First-principles data

## ordered Mg0.2Hg0.8Se0.2S0.8 in I-4
r2SCAN with spin-orbit coupling results
signed inversion gap at the r2SCAN level (positive if normal, negative if inverted): 0.49 eV